Task: estimate the B3LYP-D4/C-PCM with no outer waters result for the aqueous [ZrF(OH)2(H2O)4]⁺ ion (pentagonal bipyramidal, S = 0).
Answer: highest harmonic wavenumber 3850 cm-1

Task: estimate the B3LYP-D4/C-PCM with no outer waters result for aqueous-phase [WO2(C6H4O2)(OH)(H2O)]− (distorted octahedral, singlet, ligand bound by 2 phenolic O; ligand, in any protonation state: catecholate).
Answer: highest harmonic wavenumber 3835 cm-1

Task: estimate the B3LYP-D4/C-PCM with no outer waters result for the neutral complex [Zn(C2H3O2)(OH)(H2O)3] in water (trigonal bipyramidal, singlet, ligand bound by 1 carboxyl O; ligand, in any protonation state: acetate).
Answer: highest harmonic wavenumber 3835 cm-1

Q: What does B3LYP-D4/C-PCM with no outer waters give for the neutral complex [Fe(C2O4)(OH)(H2O)3] in water (octahedral, sextet, ligand bound by 2 carboxyl O; ligand, in any protonation state: oxalate)?
A: The highest harmonic wavenumber is 3816 cm-1.

Task: estimate the B3LYP-D4/C-PCM with no outer waters result for [Fe(NO2)(H2O)5]²⁺(aq) (pentagonal bipyramidal, sextet, ligand bound by 2 O; ligand, in any protonation state: nitrite).
Answer: highest harmonic wavenumber 3803 cm-1

Q: What does B3LYP-D4/C-PCM with no outer waters give for the aqueous [Ni(C2H2N3)(H2O)5]⁺ ion (octahedral, triplet, ligand bound by 1 ring N; ligand, in any protonation state: 1,2,4-triazole)?
A: The highest harmonic wavenumber is 3825 cm-1.

Q: What does B3LYP-D4/C-PCM with no outer waters give for [Ru(NH3)3(OH)(H2O)2]²⁺(aq) (geometry: octahedral, multiplicity: 2)?
A: The highest harmonic wavenumber is 3808 cm-1.

Task: estimate the B3LYP-D4/C-PCM with no outer waters result for [Ni(C2H3N)(H2O)5]²⁺(aq) (octahedral, triplet, ligand bound by 1 N; ligand, in any protonation state: acetonitrile).
Answer: highest harmonic wavenumber 3823 cm-1

Task: estimate the B3LYP-D4/C-PCM with no outer waters result for aqueous-phase [Ce(C2O4)2(H2O)4]− (dodecahedral, doublet, ligand bound by 4 carboxyl O; ligand, in any protonation state: oxalate).
Answer: highest harmonic wavenumber 3840 cm-1

Task: estimate the B3LYP-D4/C-PCM with no outer waters result for the C4H4O6²⁻ anion in an aqueous medium (singlet, protonated at alcohol O ×2; ligand, in any protonation state: L-tartrate).
Answer: highest harmonic wavenumber 3576 cm-1

Q: What does B3LYP-D4/C-PCM with no outer waters give for aqueous [InCl4(H2O)2]⁻ (distorted octahedral, singlet)?
A: The highest harmonic wavenumber is 3814 cm-1.

Q: What does B3LYP-D4/C-PCM with no outer waters give for [Pb(NH2OH)2(H2O)3]²⁺(aq) (roughly square pyramidal, singlet, ligand bound by 1 O on N and 1 amine N, protonated at O on N and amine N; ligand, in any protonation state: hydroxylamine)?
A: The highest harmonic wavenumber is 3841 cm-1.

Task: estimate the B3LYP-D4/C-PCM with no outer waters result for [Zn(NH3)2(H2O)4]²⁺(aq) (singlet with an octahedral ligand arrangement).
Answer: highest harmonic wavenumber 3836 cm-1

Task: estimate the B3LYP-D4/C-PCM with no outer waters result for the aqueous [FeCl4]²⁻ ion (tetrahedral, quintet).
Answer: highest harmonic wavenumber 281 cm-1

Q: What does B3LYP-D4/C-PCM with no outer waters give for the neutral complex [Zr(NO3)(OH)3(H2O)2] in water (distorted octahedral, singlet, ligand bound by 1 O; ligand, in any protonation state: nitrate)?
A: The highest harmonic wavenumber is 3850 cm-1.

Q: What does B3LYP-D4/C-PCM with no outer waters give for the aqueous [SiO2(C2H3O2)(OH)]²⁻ ion (tetrahedral, singlet, ligand bound by 1 carboxyl O; ligand, in any protonation state: acetate)?
A: The highest harmonic wavenumber is 3814 cm-1.